Simulation summary

formula  symmetry  system  theory  density of electronic states g(E) within roughly 0.4 eV on either side of the Fermi level [states/eV per atom]
Zr4RuAlC2  P-6m2  N substituting for C, 1 in 8  MS1  0.511
Ni2ZrGe2  P4/nmm  -  r2SCAN+SOC  0.502